Computed values

compound & symmetry & system & theory & remark & result & expt. \\
\hline
Ag$_2$Rh$_4$Sc$_2$B & I4/mmm & - & r2SCAN+SOC & - & mean atomic volume 14.8 A^3/atom & - \\
NiPd$_3$Mn$_2$ & C2/m & -0.8% axial strain in the [010] direction & r2SCAN & - & magnetic moment 1.63 μB per atom & - \\
HgCdBeS$_3$ & P3m1 & - & r2SCAN & - & bulk elastic modulus 65 GPa & - \\
Ga$_3$ZnIr$_4$ & R$\bar{3}$m & - & HSE06 & - & mean atomic volume 13.7 A^3/atom & - \\
HfZr3Sb2P2 & P3m1 & -1.5% biaxial strain in the (10-10) plane, other dimensions held & r2SCAN+SOC & - & electronic DOS in a window of about ±0.2 eV centered on the Fermi energy 0.225 states/eV per atom & - \\
stannite SnHgCu$_2$Se$_4$ & - & ε$_{biax}$ = +1.2% in the (001) plane & r2SCAN & - & cell length a 5.938 Å; c-axis length 11.30 Å; mass per unit volume 6.354 g/cc; mean distance to the closest neighbouring atom 2.482 Å; distance from mercury to the closest atom in its first coordination shell 2.699 Å; longest Hg bond length in the first coordination shell 2.699 Å & unstrained SnHgCu2Se4 (tetragonal, I-42m): a = 5.814 Å, density 6.45 g/cm³ (experimental density) \\
Pb$_3$S$_2$Te & C2/m & C2/m-ordered & optPBE-vdW & doubtful & hole effective mass (harmonic mean over directions) 0.157 m0 & - \\
Co$_5$Ru & P$\bar{6}$2m & - & MACE-MPA-0 (machine-learned potential) & - & bulk elastic modulus 206 GPa & - \\